Simulation summary

With SCAN+rVV10, we obtain for a Li$_\text{As}$ center in cubic Cu$_{3}$AsS$_{4}$ [P$\bar{4}$3m] (substituted fraction x = 1/8) a N(E) within ~0.4 eV of E$_{F}$ of 0.445 states/eV per atom. Calculations on a N$_\text{O}$ center in double perovskite Ba$_{2}$NiOsO$_{6}$ (substituted fraction x = 1/24) with HSE06 hybrid DFT (remark: doubtful: the cells may be in different spin or electronic states, so their differences needn't come from the stated change) yield a N(E) within ~0.4 eV of E$_{F}$ of 0.019 states/eV per atom.